NaLiS (Pnma)
functional: r²SCAN shifted to the HSE06 gap
refractive index along the a axis at 589 nm: 2.02
refractive index along the b axis at 589 nm: 2.00
nc(589 nm): 2.03